{"formula": "amorphous InGaZnO4 generated with a cooling rate of 270 K/ps", "case": "O atom (bonded to 2 In and 2 Zn; 3.07 Å from the defect) at interstitial H (charge -1; as a hydroxyl; nearest metals Zn at 2.2 Å, Zn at 2.3 Å, In at 2.5 Å, In at 2.6 Å and In at 2.7 Å)", "xc": "r2SCAN", "remark": "not checked against measurements; a learned potential made the glass; metals trap two of the electrons, and in HSE06 such forms are almost never as stable as charge +1; includes a lasting rearrangement of the glass; without the cell's charged background, about 0.2 eV higher per unit of positive charge; with the core hole its sign may differ", "initial-state O 1s core-level shift (CLS) from the mean O binding energy in the defect-free film [eV]": 0.29, "defect-induced initial-state shift in the O 1s binding energy of the same atom [eV]": 0.27}